First-principles data

At the DFT (PBEsol) level, rhombohedral AlGeTe₂ [No. 166] shows a DOS near EF (about ±0.2 eV) of 0.341 states/eV per atom and an average electron speed at the Fermi level of 7.951 10⁵ m/s.

According to rev-vdW-DF2, cubic LiMgPtSb [No. 216] has a DOS near EF (about ±0.2 eV) of 0.133 states/eV per atom.

At the HSE12s level, rhombohedral SrIrGe₂ [No. 166] (+2.25% biaxial strain in the (0001) plane, other dimensions held) shows a DOS near EF (about ±0.2 eV) of 0.600 states/eV per atom, an average electron speed at the Fermi level of 4.276 10⁵ m/s, a strain energy per atom of 18.22 meV atom⁻¹ and a direction-averaged in-plane stress σip (positive for tension) of 5.579 GPa.

According to r2SCAN meta-GGA, cubic TiRhCuGa [No. 216] (+1.2% biaxial strain in the (111) plane) has a DOS near EF (about ±0.2 eV) of 0.758 states/eV per atom, an average electron speed at the Fermi level of 3.027 10⁵ m/s, a strain energy per atom of 3.818 meV atom⁻¹ and a direction-averaged in-plane stress σip (positive for tension) of 3.588 GPa.

According to DFT (PBEsol), Sc2MnNi2Sn [P-3m1] has a DOS near EF (about ±0.2 eV) of 1.110 states/eV per atom, a spin polarization near EF of -57.59 %, a Voigt–Reuss–Hill shear modulus of 37.32 GPa, a modulus of elasticity (Hill average) of 97.64 GPa, an elastic tensor component C11 of 120.9 GPa and an elastic tensor component C12 of 73.40 GPa.

At the optB88-vdW level, TaHf2Mo3Al2 [C2] (on the lattice of TaNb2Mo3Al2) shows a DOS near EF (about ±0.2 eV) of 1.056 states/eV per atom.

At the DFT (PBEsol) level, tetragonal Sc₄Ti₂MgZnN₂ [No. 139] shows a DOS near EF (about ±0.2 eV) of 0.598 states/eV per atom.

At the HSE06 hybrid DFT level, rhombohedral FeMnO₃ [No. 148] shows a DOS near EF (about ±0.2 eV) of 0.170 states/eV per atom, a spin polarization near EF of -100 % and a maximum local spin moment of 3.992 Bohr magnetons.